DFT results

Formula & Symmetry & Case & Theory & Result \\
\hline
W3Ru & Pm-3n & - & HSE03 & electronic DOS in a window of about ±0.4 eV centered on the Fermi energy 0.810 states/eV per atom \\
Ba$_{3}$Pd$_{2}$PtMn$_{3}$Ga$_{3}$ & Cm & - & DFT (PBEsol) & electronic DOS in a window of about ±0.4 eV centered on the Fermi energy 0.685 states/eV per atom; spin polarization near E$_{F}$ -27.93 %; largest on-site spin moment 3.386 μ_B; mixing enthalpy with respect to R3m BaPdMnGa and R3m BaPtMnGa -0.595 meV per atom \\
VTaCSe$_{2}$ & - & 2D form & HISS & electronic DOS in a window of about ±0.4 eV centered on the Fermi energy 0.204 states/eV per atom \\
ScB$_{2}$C & Pmma & nitrogen at the carbon position (NC), 1-in-8 replacement & r2SCAN meta-GGA & electronic DOS in a window of about ±0.4 eV centered on the Fermi energy 0.230 states/eV per atom \\
KBaTa$_{2}$O$_{6}$ & Fm$\bar{3}$m & - & r2SCAN meta-GGA & electronic DOS in a window of about ±0.4 eV centered on the Fermi energy 0.174 states/eV per atom \\
SnGe$_{5}$C$_{2}$ & Cm & aluminum at the carbon position (AlC) (next to 2 Ge and 2 Sn), 1-in-8 replacement & DFT-LDA & electronic DOS in a window of about ±0.4 eV centered on the Fermi energy 0.148 states/eV per atom \\
TaNb$_{3}$W$_{3}$Mo & R3m & neutral molybdenum antisite on the niobium site (MoNb) (next to 6 Nb and 2 W), 32-site supercell & r2SCAN+SOC & electronic DOS in a window of about ±0.4 eV centered on the Fermi energy 0.678 states/eV per atom \\
BaCaIrGa & R3m & - & SCAN+rVV10 & electronic DOS in a window of about ±0.4 eV centered on the Fermi energy 0.777 states/eV per atom \\
AgCu$_{8}$In$_{3}$ & Cm & neutral vacancy on the copper sublattice (VCu) (site 2 of 4), 36-site supercell & DFT (PBEsol) & electronic DOS in a window of about ±0.4 eV centered on the Fermi energy 0.381 states/eV per atom \\
Fe7Pt3Ni2 & P2/m & neutral O interstitial, 24-atom cell & r2SCAN meta-GGA & electronic DOS in a window of about ±0.4 eV centered on the Fermi energy 0.568 states/eV per atom; spin polarization near E$_{F}$ -55.26 %; cell spin magnetic moment 47.71 μ_B; largest on-site spin moment 3.141 μ_B \\
IrInO4 & P21/c & - & MS0 & electronic DOS in a window of about ±0.4 eV centered on the Fermi energy 0.490 states/eV per atom \\
VPt$_{9}$Pd$_{2}$ & P4/mmm & gold at the platinum position (Au$_\text{Pt}$) (site 4 of 4), 1-in-36 replacement & DFT (PBEsol) & electronic DOS in a window of about ±0.4 eV centered on the Fermi energy 1.278 states/eV per atom; spin polarization near E$_{F}$ 5.53 %; largest on-site spin moment 0.458 μ_B \\